Task: estimate the r2SCAN+rVV10 result for the 119Sn Mössbauer spectrum of Sr2Au4SnSb3 (P-4m2).
Answer: Sn IS vs. CaSnO3 or SnO2 2.40 mm/s, nuclear quadrupole splitting of Sn 1.46 mm/s, electric field gradient V_zz at Sn -17.6 ×10²¹ V/m² and Sn quadrupolar asymmetry parameter η_Q 0.00

Q: What does r2SCAN give for the 119Sn nuclear gamma resonance (NGR) spectrum of CaNi2Sn2 (C2/m)?
A: The Sn IS vs. CaSnO3 or SnO2 is 1.85 mm/s, the nuclear quadrupole splitting of Sn is -1.56 mm/s, the electric field gradient V_zz at Sn is 17.9 ×10²¹ V/m² and the Sn quadrupolar asymmetry parameter η_Q is 0.56.